First-principles data

r2SCAN+rVV10 predicts that cubic Al(100) grown on tetragonal MoB(001), lattice match 2 has a work of separation of 3.29 J/m2, a smallest cross-interface atomic separation of 2.10 Å and a work function of Al minus that of MoB of -0.374 eV.
r2SCAN+rVV10 gives hexagonal WSe₂(0001) grown on trigonal SnS₂(0001) a work of separation of 0.279 J/m2, a smallest cross-interface atomic separation of 3.53 Å and a potential step due to the interface dipole of -0.218 eV.
r2SCAN+rVV10 predicts that monoclinic SrNb₂O₆(011) grown on rhombohedral Bi₂Te₂S(0001) has a work of separation of 0.312 J/m2, a smallest cross-interface atomic separation of 2.85 Å and a potential step due to the interface dipole of -0.395 eV.
r2SCAN+rVV10 predicts that rhombohedral ZnSnO₃(11-20) grown on tetragonal CuInS₂(110) has a work of separation of 1.11 J/m2, a smallest cross-interface atomic separation of 2.00 Å and a potential step due to the interface dipole of 0.678 eV.